DFT results

| Compound | Theory | Result |
|---|---|---|
| 20 µm thick 2H-GaN layer with a doping concentration of 4 × 10¹⁵ cm⁻³ | Quantum ESPRESSO (PBE) | reverse bias at breakdown 1760 V; peak field E_pk at the breakdown voltage 1.66 MV/cm; log10 of the tunneling current density at breakdown -2.72 A/cm²; electron drift velocity at the onset of breakdown 1.21 10⁷ cm/s; E_th for impact ionization by holes 2.93 eV |
| 10 µm of 2H-BN, doped to 2e15 cm⁻³ | VASP (PBE) | reverse bias at breakdown 4360 V; electron drift velocity at the onset of breakdown 1.50 10⁷ cm/s; E_th for impact ionization by holes 7.24 eV |
| 0.6 µm Al₃InP₄ film with a doping density of 1 × 10^15 cm^-3 | diode avalanche simulation with ionisation coefficients from HSE06-matched PBE bands and PBE phonons | reverse bias at breakdown 43.1 V |
| 3C-SiC (thickness 6 µm, doping 1e16 cm⁻³) | VASP (PBE) | reverse bias at breakdown 374 V; electron drift velocity at the onset of breakdown 1.44 10⁷ cm/s; E_th for impact ionization by holes 2.65 eV |